Computed values

- baddeleyite-type HfO<sub>2</sub>, Sn<sub>Hf</sub>–Sn<sub>Hf</sub> center, charge -1, spin 1/2, about C1 symmetry, nucleus: Sn with 6 O at 2.03 to 2.21 Å, part of the defect, 4.0 Å from the atom with the most spin: HSE06 (remark: this charge is never the stable one; the isotropic part lacks core polarization) smallest-magnitude principal value of the ¹¹⁹Sn hyperfine tensor -643 MHz, intermediate-magnitude principal value of the ¹¹⁹Sn hyperfine tensor -643 MHz, principal ¹¹⁹Sn hyperfine coupling constant of largest magnitude -665 MHz
- c-In<sub>2</sub>O<sub>3</sub>, Sn<sub>In</sub>–O<sub>i</sub> center, charge 0, spin 1/2, on the In site with 6 O at a mean 2.19 Å, about C1 symmetry, nucleus: Sn with 7 O at 2.04 to 2.22 Å, part of the defect, 2.04 Å from the atom with the most spin: HSE06 (remark: this charge is never the stable one; the isotropic part lacks core polarization) smallest-magnitude principal value of the ¹¹⁹Sn hyperfine tensor 300 MHz, intermediate-magnitude principal value of the ¹¹⁹Sn hyperfine tensor 303 MHz, principal ¹¹⁹Sn hyperfine coupling constant of largest magnitude 328 MHz
- rutile O<sub>2</sub>Sn, Ta<sub>Sn</sub>–Zn<sub>Sn</sub> center, charge +1, spin 1, about C1 symmetry, nucleus: Sn with 6 O at 2.01 to 2.15 Å, 2.15 Å from the atom with the most spin, mean of 2 alike: HSE06 (remark: the isotropic part lacks core polarization) smallest-magnitude principal value of the ¹¹⁹Sn hyperfine tensor 65.0 MHz, intermediate-magnitude principal value of the ¹¹⁹Sn hyperfine tensor 67.3 MHz, principal ¹¹⁹Sn hyperfine coupling constant of largest magnitude 75.0 MHz